orthorhombic Ga₃PN₂ (No. 36); PET-OMat-S (machine-learned potential); enthalpy of mixing ΔH_mix from the P3m1 end members GaP and GaN 123.1 meV/atom